DFT results

When NaAgC2N2 (R-3m) is calculated with DFT-r2SCAN, the energy of formation is -0.07 eV per atom.

We ran rVV10 on tetragonal SbPSe (P4/nmm) and found that its energy of formation is 0.19 eV per atom.

We ran DFT-r2SCAN on tetragonal PuPd₂Si₂ (I4/mmm) and found that its energy of formation is -0.86 eV per atom.

We ran DFT-r2SCAN on tetragonal CoCu₈ (I4/mmm) and found that its energy of formation is 0.05 eV per atom.

We ran DFT-HSE06 on tetragonal ScPt₅P (P4/mmm) and found that its energy of formation is -1.04 eV per atom.

When monoclinic K₂AgAsSeS₃ (Cm) is calculated with DFT-PBEsol, the energy of formation is -0.52 eV per atom.

We ran PET-OMat-S (machine-learned potential) on Ni5In2Pb (I4/mmm) and found that its energy of formation is 0.10 eV per atom.

When monoclinic YScAlIn₃Te₆ (C2) (C2 order with 47% unlike pairs) is calculated with DFT-r2SCAN, the energy of formation is -0.80 eV per atom.